First-principles data

ωB97M-V//ωB97X-D3(BJ) gives the ionizing collision of an electron with a free SeBr2 molecule producing SeBr + Br⁺ + 2e (remark: not checked against measurements) a thermodynamic energy threshold E_thr at 0 K of 13.60 eV.
PW6B95-D3(BJ)//ωB97X-D3(BJ) predicts that the pre-reaction complex of the gas-phase protolysis InF3 + N2H4 → In(NH2NH)F2 + HF (singlet) (remark: not checked against measurements) has a relative enthalpy at 298 K (vs. separated reactants) of -140.0 kJ/mol.
r2SCAN+rVV10 gives Si2H6 on mono-H-terminated Ge(100)-(2×1), both dimer atoms carrying one H each (coverage 0.78 per nm², intact) an adsorption-induced vacuum level shift of 0.03 eV.
transition-state theory on rev-vdW-DF2//r2SCAN+rVV10 predicts that the etch step (*Si)2(*SiH)SiF + HCl(g) → (*Si)(*SiH)SiClF + *SiH (HCl breaking the Si-Si back bond) on mono-H-terminated Si(100)-(2×1) (one H bonded to each dimer atom) (1.18 nm² cell) (remark: r2SCAN+rVV10 missed its lab check on barriers) has a log10 r (r in s⁻¹ per free site) from the gas phase at 1 Torr, 25 °C of -13.4, a log10 r (r in s⁻¹ per free site) from the gas phase at 1 Torr, 250 °C of -6.3, a log10 r (r in s⁻¹ per free site) from the gas phase at 1 Torr, 600 °C of -2.4, a log10 of the first-order rate constant in s⁻¹ for reaction of the adsorbed reactant at 25 °C of -7.6 and a log10 of the first-order rate constant in s⁻¹ for reaction of the adsorbed reactant at 250 °C of 0.9.
optB88-vdW//rev-vdW-DF2 predicts that tmm adsorbed on Al-terminated θ-CuAl2(001) (tmm: trimethylenemethane) (remark: the same calculation in rev-vdW-DF2 missed its lab check) has a formation energy ΔEf with respect to gaseous CH4 and H2 of 2.34 eV.
rev-vdW-DF2 predicts that H2 on Mo(110) with 1.1 preadsorbed C6H6 per nm² (1.75 nm² cell) has a shortest H-Mo distance (adsorbate H, surface Mo) of 1.90 angstrom and a r(H–H) within the adsorbate of 0.87 angstrom.
rev-vdW-DF2//r2SCAN+rVV10 gives the reaction O-H* + MoCl5 → O-MoCl4* + HCl at a full inhibitor layer of 1,2,4-triazole (bound by triazole + OH* → C2H2N3* + H2O; 2.7 per nm²), less one molecule per cell, on a-Al2O3 with a surface OH coverage of 7.2 per nm² (1.11 nm² cell) (remark: not checked against measurements; one patch of a glass that a learned potential made; the slab has a lower form) an apparent barrier (transition state vs. separated reactants) of -1.04 eV, an activation energy Ea referenced to the adsorbed state of 0.54 eV, a shift of the transition-state energy by the inhibitor, inhibited less uninhibited surface, each at its best site of -0.02 eV, a final-state energy with products adsorbed, relative to reactants at infinite separation of -1.92 eV and a reaction energy to the fully separated products, referenced to the separated reactants of -1.45 eV.
r2SCAN+rVV10//rev-vdW-DF2 predicts that an acac adlayer on Al/Rh-terminated RhAl(110) (1.77 nm² cell, acac: acetylacetonate) (remark: not checked against measurements; the surface itself rearranges; at best metastable in rev-vdW-DF2) has an adlayer energy of formation normalized per adsorbate, 5.1 adsorbates per nm², reference gases CH4, H2O and H2 of 5.50 eV.
r2SCAN on HSE06 geometries predicts that the Va_Si defect in beta-silicon nitride (charge -3, spin 1/2, about Cs symmetry, nucleus: Si with 4 N at 1.65 to 1.78 Å, part of the defect, 1.65 Å from the atom with the most spin) has a net spin within the atom's Voronoi cell of 0.002 electrons.
r2SCAN+rVV10 gives one Cu atom on free-standing monolayer 1H-MoS2 with one Mo vacancy (remark: not checked against measurements; the saddle is unconfirmed; leaving the opening costs more) a penetration barrier through the sheet from the landing site of 0.04 eV and a barrier to cross the sheet from its most stable binding site of 0.18 eV.
r2SCAN+rVV10 gives the reaction P-O + H2 → P-H + H-O of one molecule with one P-O bond in phosphosilicate glass (PSG) with P:Si = 1:8 (Si32P4O74 model) (at one 1.58 Å bond picked for a low transition state, with the attacked P bonded to 4 O, and the leaving O to 1 P and 1 Si at an angle of 143° to the bond) (remark: this method missed its lab check on reaction energies; the glass is a bond-switching model) a ΔrE relative to the infinitely separated molecule and glass, negative if exoergic of 0.00 eV.
r2SCAN + spin-orbit coupling + Boltzmann transport with a constant relaxation time predicts that Ti5Ge3 (#193) (r2SCAN structure) (remark: the same calculation in r2SCAN missed its lab check on Hall coefficients for a constant mean free path; a component's sign depends on the scattering that is assumed) has an ordinary low-field Hall coefficient RH for B ∥ a at 295 K (negative for electrons) of 0.746 ×10⁻¹⁰ m³/C, an ordinary Hall resistivity per unit field ρH/B at 295 K for weak B along c (negative for electron-like conduction) of 10.1 ×10⁻¹⁰ m³/C and a directional mean of the ordinary Hall coefficient for ωcτ ≪ 1 at 295 K (RH < 0 for electrons) of 3.87 ×10⁻¹⁰ m³/C.
r2SCAN predicts that an extra Sb atom in porous organosilicate glass (SiCOH) with two methyl groups to three Si (charge +2, mean over cells' lowest sites) (remark: the glass is a bond-switching model) has a Bader effective charge of Sb, positive for electron loss of 1.20 e and a total spin moment of the cell of 1 μ_B.
optB88-vdW on rev-vdW-DF2 geometries gives an ordered monolayer of the amine C18H39N (R-NH2 → RNH2*, R = octadecyl) on bare Cu(100) (remark: not checked against measurements; a small difference, which magnifies errors) a grafting energy per additional molecule between grafting densities of 3.94 and 4.51 nm⁻² (negative = favourable) of -2.2 eV.
ωB97X-D3(BJ) predicts that gaseous RuF(OH)⁺ (quartet, cation of: fluoro(hydroxo)ruthenium) (remark: a ground state's spin is unsure) has a Hirshfeld charge q(Ru) of 1.09 e, a Hirshfeld charge q(F) of -0.15 e, an OH group charge (Hirshfeld) of 0.06 e, a Hirshfeld Nα − Nβ for the Ru atom of 2.56, a Hirshfeld Nα − Nβ for the F atom of 0.20 and a spin population (Hirshfeld) of the hydroxido ligand of 0.24.
transition-state theory on r2SCAN+rVV10 predicts that BCl3 adsorbed on amorphous Si2N2O (1.7 NH2/nm², 3.4 OH/nm², 3.4 NH/nm²) (1.18 nm² cell, gas at 10 Pa) (remark: not checked against measurements; includes a surface proton's move; one patch of a glass that a learned potential made; the slab has a lower form) has a log10 of the equilibrium site occupancy (fraction of sites) by the intact molecule at 250 °C, neglecting reactions of -0.1.